DFT results

crystal & symmetry & system & functional & median free path of the heat carriers [nm] & median speed of heat-carrying phonons [km/s] & median lifetime of the phonons responsible for heat conduction [ps] \\
\hline
Ca2BN2F & Pnma & at 600 K & r2SCAN & 5.1 & 3.1 & 1.5 \\
trigonal Ca2MgO3 & P-3m1, #164 & at a temperature of 300 K & r2SCAN & 15 & 4.5 & 3.1 \\
orthorhombic lithium trisilicate & Pbcm, #57 & at a temperature of 600 K & r2SCAN & 2.5 & 2.8 & 0.93 \\
Cu2ScO4 & C2/c & at 600 K & r2SCAN & 16 & 3.3 & 4.4 \\
tetragonal BeCu2GeS4 & I-42m, #121 & at a temperature of 300 K & r2SCAN & 130 & 2.9 & 43 \\
orthorhombic IPaS2 & Pmmn, #59 & at a temperature of 300 K & r2SCAN+rVV10 & 25 & 1.6 & 17 \\
Na3BO3 & P21/c & at 300 K & r2SCAN & 6.5 & 2.8 & 2.5 \\
monoclinic indium niobate & C2/m, #12 & at a temperature of 300 K & r2SCAN & 36 & 2.9 & 8.5 \\
monoclinic B2S4Sr & P21/c, #14 & at a temperature of 300 K & r2SCAN & 20 & 2.4 & 8.2 \\
trigonal F6InMoZn & P312, #149 & at a temperature of 300 K & r2SCAN+U & 1.8 & 1.5 & 1.2 \\
Ca6Sn2NF & Fm-3m & at 600 K & r2SCAN & 8.7 & 2.5 & 3.8 \\
tetragonal Mg2MoN4Zn & I-42m, #121 & at a temperature of 600 K & r2SCAN & 59 & 3.8 & 15 \\
rhombohedral CsGdS2 & R-3m, #166 & at a temperature of 600 K & r2SCAN+rVV10 & 12 & 2.0 & 5.3 \\
monoclinic cobalt metagermanate & - & at a temperature of 300 K & r2SCAN+U & 66 & 3.3 & 16 \\
Na3IrO4 & Cmmm & at 300 K & r2SCAN & 21 & 3.0 & 6.6 \\
orthorhombic H2O6P2RbV & Cmc21, #36 & at a temperature of 300 K & r2SCAN+U & 8.5 & 2.7 & 4.1 \\
ZnBeS2 & Pna21 & at 300 K & r2SCAN & 280 & 3.4 & 72 \\
LaSe2 & P21/c & at 300 K & r2SCAN+rVV10 & 18 & 2.0 & 8.5 \\
IrSbSe4 & C2/m & at 600 K & r2SCAN+rVV10 & 32 & 2.4 & 12 \\
cubic Au3Sb4Tb3 & I-43d, #220 & at a temperature of 300 K & r2SCAN & 42 & 1.8 & 26 \\
cubic Cr4CuMnSe8 & F-43m, #216 & at a temperature of 300 K & r2SCAN & 120 & 2.2 & 34 \\
orthorhombic AuCs3Ge4 & Pmmn, #59 & at a temperature of 300 K & r2SCAN & 12 & 1.2 & 8.7 \\
plattnerite (lead dioxide) & - & at a temperature of 300 K & r2SCAN & 28 & 2.6 & 11 \\
orthorhombic CuO2Pd & Pmna, #53 & at a temperature of 600 K & r2SCAN & 69 & 3.1 & 21 \\
trigonal O6SiSrTe & P312, #149 & at a temperature of 600 K & r2SCAN & 15 & 3.4 & 5.0 \\
baddeleyite-type NbON & P21/c & at 300 K & r2SCAN & 52 & 4.1 & 11 \\
K6MnSe4 & P63mc & at 300 K & r2SCAN+rVV10 & 17 & 1.7 & 10 \\
beta-cobalt tetraborate & - & at a temperature of 600 K & r2SCAN+U & 29 & 5.3 & 5.1 \\
double perovskite Ba2HoO6Ru & - & at a temperature of 600 K & r2SCAN & 6.7 & 2.8 & 3.4 \\
monoclinic Ag2NiO4Pd & P2/m, #10 & at a temperature of 300 K & r2SCAN+U & 50 & 3.1 & 15 \\
PtGeO4 & C2/m & at 300 K & r2SCAN+rVV10 & 120 & 4.1 & 30 \\
monoclinic As3Cd2Ge2P & C2, #5 & at a temperature of 300 K & r2SCAN+rVV10 & 200 & 2.3 & 78 \\